Calculated properties

TASK on r²SCAN+rVV10 geometries gives a shorted capacitor of polar (Pca21) Hf0.5Zr0.5O2 (001) between W(110) electrodes (8 cation planes thick, ordered alloy, bcc W strained to fit the film, abrupt single-domain model, polarization counted from cubic fluorite, with Ta in place of all the outermost cations and 1/2 O added for each outermost cation at its top interface, polarized away from the top interface) (remark: the same calculation in HSE06 missed its lab check) a Schottky barrier for electrons Φ_Bn (P away from the contact) of 2.34 eV, an n-type Schottky barrier with polarisation pointing towards the interface of 2.36 eV, a depth of the valence-band maximum below the electrode Fermi level (P away from the interface) of 3.05 eV and a hole Schottky barrier height with polarization pointing toward the interface of 3.03 eV.
r²SCAN predicts that HfO2 with the antipolar Pbca structure (lattice-matched to the polar phase's (001) plane under +1% biaxial strain, in its own preferred orientation by energy) (remark: not checked against measurements) has a shortest lattice parameter of the pseudocubic cell of 4.970 Å, a middle pseudocubic lattice parameter of 5.080 Å and a longest pseudocubic axis of 5.299 Å.